compound; symmetry; theory; remark; result
ZnMnGeO4; Pnma, orthorhombic; r2SCAN+U; -; total magnetic moment per atom 0.00 Bohr magnetons per atom
TiBO3; C2/c; a test of r2SCAN's magnetic order (no splitting calculated); not an altermagnet; average altermagnetic splitting ⟨ΔE⟩ from HSE06 0.000 eV
Ti3MoN5; Amm2, orthorhombic; DFT-r2SCAN; -; calculated bandgap 0.00 eV
VFe2B4; Immm, orthorhombic; DFT-r2SCAN; -; "crystallographic density Dx 6.13 g/cm³; E_coh 6.02 eV per atom; Fermi-level density of states 0.379 per eV per atom"
CsAgCuF6; C2/c, monoclinic; r2SCAN+rVV10; -; calculated bandgap 0.69 eV
Hg2OS; P1, triclinic; r2SCAN+rVV10; -; ΔEf -0.55 eV per atom
HoCCl6; P63/m; r2SCAN+rVV10; 4f moments left out; "maximum local moment m_max 0.43 μ_B; Js 0.00 T; lowest energy among non-FM spin configurations, referenced to FM -1 meV per magnetic atom"
CuNiCoFeO4; P2_1/c, monoclinic; r2SCAN+U; -; ΔEf -1.24 eV per atom
Ni2WO5; Cc, monoclinic; r2SCAN+U; -; energy relative to the most stable decomposition products 95 meV/atom
Fe2Ir3; R-3m, rhombohedral; DFT-r2SCAN; -; "shear modulus 142 GPa; elastic modulus 362 GPa"
BaGdO; P4/nmm, tetragonal; DFT-r2SCAN; -; V/N 34.9 Å³ per atom
Ca2Ru2O7; Ima2; DFT-r2SCAN; -; total magnetic moment per atom 0.00 Bohr magnetons per atom